First-principles data

When ordered CuCl0.5I0.5 (space group P3m1) is calculated with PET-MAD-S 1.6 (machine-learned potential), the lowest optical phonon frequency at Γ (imaginary shown as negative) is 31.51 cm⁻¹.
We ran DFT-PBEsol on tetragonal perovskite BaO3Ti (under biaxial strain of +2.4% in the (100) plane) and found that its lowest optical phonon frequency at Γ (imaginary shown as negative) is -218.6 cm⁻¹.
When TlScZr2O6 (space group Amm2) is calculated with MACE-MPA-0 (machine-learned potential), the lowest optical phonon frequency at Γ (imaginary shown as negative) is 29.57 cm⁻¹.
When h-NSc (space group P63/mmc) is calculated with DFT-PBEsol, the lowest optical phonon frequency at Γ (imaginary shown as negative) is 239.9 cm⁻¹.
We ran GFN1-xTB (tight binding) on GeSi5 (space group I-4m2) (-2.25% biaxial strain in the (001) plane) and found that its lowest optical phonon frequency at Γ (imaginary shown as negative) is 92.30 cm⁻¹.
We ran PET-MAD-S 1.6+D3(BJ) (machine-learned potential) on Zn2PBr (space group R3m) (+1% biaxial strain in the (0001) plane) and found that its lowest optical phonon frequency at Γ (imaginary shown as negative) is 57.13 cm⁻¹.
When antiperovskite Ca3PbO (space group Pm-3m) (+2% uniaxial strain along [110]) is calculated with AM05, the lowest optical phonon frequency at Γ (imaginary shown as negative) is 93.90 cm⁻¹.
We ran MACE-MPA-0 (machine-learned potential) on ordered LiGaSe0.5Te1.5 (space group Fmm2) and found that its lowest optical phonon frequency at Γ (imaginary shown as negative) is -126.2 cm⁻¹.
We ran SevenNet-0+D3(BJ) (machine-learned potential) on Al2Cu3O6Sc (space group C2/m) and found that its lowest optical phonon frequency at Γ (imaginary shown as negative) is 57.51 cm⁻¹.
We ran DFT-PBE on ordered CsBr0.5I0.5 (space group P4/mmm) (under biaxial strain of -1.5% in the (001) plane) and found that its lowest optical phonon frequency at Γ (imaginary shown as negative) is 32.55 cm⁻¹ and its mean high-frequency relative permittivity is 3.137.
We ran MACE-MPA-0 (machine-learned potential) on RhIrAl2 (space group P4/mmm) and found that its lowest optical phonon frequency at Γ (imaginary shown as negative) is 107.5 cm⁻¹.
We ran DFT-r2SCAN on Al2LaO6Y (space group Imm2) and found that its lowest optical phonon frequency at Γ (imaginary shown as negative) is 28.62 cm⁻¹, its mean high-frequency relative permittivity is 4.150 and its zero-frequency electronic refractive index (directional average) is 2.037.
We ran DFT-r2SCAN on a 2D sheet of S4VW (in-plane strain: +2.4%, biaxial) and found that its lowest optical phonon frequency at Γ (imaginary shown as negative) is 146.4 cm⁻¹.
When CrMoS4 (space group P-6m2) is calculated with r2SCAN+rVV10, the lowest optical phonon frequency at Γ (imaginary shown as negative) is 32.90 cm⁻¹.
When AsCdClZn (space group P-6m2) is calculated with PW91, the lowest optical phonon frequency at Γ (imaginary shown as negative) is -62.46 cm⁻¹.
We ran vdW-DF-cx on C15 HfNi2 and found that its lowest optical phonon frequency at Γ (imaginary shown as negative) is 75.56 cm⁻¹.
We ran PBE+D3(BJ) on BiSbSTe2 (space group R3m) (-2% biaxial strain in the (0001) plane) and found that its lowest optical phonon frequency at Γ (imaginary shown as negative) is 47.78 cm⁻¹.
We ran DFT (LDA) on GeSi7 (space group Pmm2) (at 1 GPa) and found that its lowest optical phonon frequency at Γ (imaginary shown as negative) is 107.3 cm⁻¹.
We ran SevenNet-l3i5 (machine-learned potential) on NiWMoAl (space group F-43m) and found that its lowest optical phonon frequency at Γ (imaginary shown as negative) is 69.70 cm⁻¹.
When La2BiSb3 (space group Aem2) is calculated with PET-MAD-S 1.6 (machine-learned potential), the lowest optical phonon frequency at Γ (imaginary shown as negative) is -31.38 cm⁻¹.
We ran SevenNet-l3i5 (machine-learned potential) on wurtzite InP (space group P63mc) and found that its lowest optical phonon frequency at Γ (imaginary shown as negative) is 69.70 cm⁻¹.
We ran DFT-r2SCAN on AlN (space group Fm-3m) (+0.8% biaxial strain in the (111) plane) and found that its lowest optical phonon frequency at Γ (imaginary shown as negative) is 454.6 cm⁻¹.
We ran PBE+D3(BJ) on O2SnZn (space group P4mm) and found that its lowest optical phonon frequency at Γ (imaginary shown as negative) is 144.5 cm⁻¹, its mean high-frequency relative permittivity is 6.177 and its zero-frequency electronic refractive index (directional average) is 2.485.
We ran DFT-r2SCAN on AlGaInSb3 (space group P3m1) and found that its lowest optical phonon frequency at Γ (imaginary shown as negative) is 37.11 cm⁻¹.
When GeO6Si2 (space group C2) (uniaxial strain ∥ [001]: +2%) is calculated with PET-OMAD-S (machine-learned potential), the lowest optical phonon frequency at Γ (imaginary shown as negative) is 119.5 cm⁻¹.
When sulvanite-type Cu3NbS4 is calculated with DFT-r2SCAN, the lowest optical phonon frequency at Γ (imaginary shown as negative) is 76.88 cm⁻¹.
We ran PBE+D3(BJ) on ordered InSe0.5S0.5 (space group R3m) (uniaxial strain ∥ [0001]: -1.5%) and found that its lowest optical phonon frequency at Γ (imaginary shown as negative) is 41.92 cm⁻¹.
When a sheet of WPCl is calculated with DFT-PBE, the lowest optical phonon frequency at Γ (imaginary shown as negative) is 199.4 cm⁻¹.
We ran DFT-PBEsol on Al2CoRu (space group P4/mmm) (strained +2.25% in shear between [110] and [001]) and found that its lowest optical phonon frequency at Γ (imaginary shown as negative) is 182.7 cm⁻¹.
When ordered Nb0.5Ta0.5N (space group P-3m1) is calculated with DFT-r2SCAN, the lowest optical phonon frequency at Γ (imaginary shown as negative) is 174.3 cm⁻¹.
We ran DFT (LDA) on 1T-TiS2 (space group P-3m1) (+1% biaxial strain in the (0001) plane) and found that its lowest optical phonon frequency at Γ (imaginary shown as negative) is 179.7 cm⁻¹.
When CaNbO6PbZr (space group F-43m) is calculated with SevenNet-0 (machine-learned potential), the lowest optical phonon frequency at Γ (imaginary shown as negative) is -163.8 cm⁻¹.